With SevenNet-0+D3(BJ) (machine-learned potential), we obtain for monoclinic zinc cadmium niobium nitride ZnCdNbN3 [#8] a bulk modulus B0 of 124 GPa. With PET-OMAD-S (machine-learned potential), we obtain for rhombohedral calcium aluminum phosphide CaAl2P2 [#166] a bulk modulus B0 of 68 GPa. Calculations on In2TiFCl4 [P4/mmm] with SevenNet-l3i5 (machine-learned potential) yield a bulk modulus B0 of 19 GPa. Calculations on rhombohedral tungsten gallium carbide W2GaC [#160] with PET-OMAD-S (machine-learned potential) yield a bulk modulus B0 of 196 GPa. Calculations on rhombohedral cesium sodium phosphide CsNa2P [#166] (in the CsNa2As lattice) with PET-OMat-S (machine-learned potential) yield a bulk modulus B0 of 10 GPa. With r2SCAN meta-GGA, we obtain for tetragonal AuCd4 intermetallic [#87] (in the AuAg4 lattice) a bulk modulus B0 of 158 GPa. Calculations on RbCrTeO6 [P312] with DFT (PBEsol) yield a bulk modulus B0 of 55 GPa. With MACE-MPA-0 (machine-learned potential), we obtain for Ti2Ni3Si4 [P-3m1] a bulk modulus B0 of 133 GPa. Calculations on Mg2CdZnTe4 [C2] with PET-OMat-S+D3(BJ) (machine-learned potential) yield a bulk modulus B0 of 40 GPa. Calculations on rhombohedral Ga2Se2S [#160] with vdW-DF-cx (remark: doubtful: the cells may differ in a second way, such as a distortion that only some of them made, so their differences needn't come from the stated change) yield a bulk modulus B0 of 43 GPa. Calculations on orthorhombic Nb6Mg3Ag intermetallic [#38] with r2SCAN meta-GGA yield a bulk modulus B0 of 94 GPa. Calculations on monoclinic lutetium tin telluride Lu4SnTe4 [#12] with PET-OMAD-S (machine-learned potential) yield a bulk modulus B0 of 27 GPa.